Si_Ga substituent at a Ga dangling-bond site with three N back-bonds near the Si$_{3}$N$_{4}$/polar-GaN interfaces, depth 0.6 Å in the GaN, Ga-polar (0001) face against Si$_{3}$N$_{4}$, interface 1 by DFT-HSE06 (remark: one site in one model; a hybrid's energy for a metal is a doubtful reference; not checked against measurements) → passivation reaction energy (negative if exothermic) exchanging atoms with Si and α-Ga (Fermi level at mid-gap of GaN) -0.16 eV